{"formula": "CsMgCl₃ (cesium magnesium chloride)", "sg": "P6₃/mmc", "case": "(101̄0) slab", "xc": "r²SCAN+rVV10", "surface energy σ [J/m²]": 0.21}
{"formula": "BiScO₃ (bismuth scandate)", "sg": "R3c", "xc": "G0W0 from r²SCAN (with r²SCAN's spin-orbit coupling added)", "calculated direct bandgap Eg,dir (G0W0 with SOC) [eV]": 4.35, "calculated G₀W₀+SOC gap difference Eg(direct) − Eg(fundamental) [eV]": 0.11}
{"formula": "Rh3ZnAl2", "sg": "P-3m1", "xc": "r²SCAN", "formation energy from the elements [eV atom⁻¹]": -0.98}
{"formula": "Sc₈Zr₂₄Si", "sg": "P4/mmm", "case": "spin polarization neglected", "xc": "r²SCAN", "formation energy from the elements [eV atom⁻¹]": 0.05}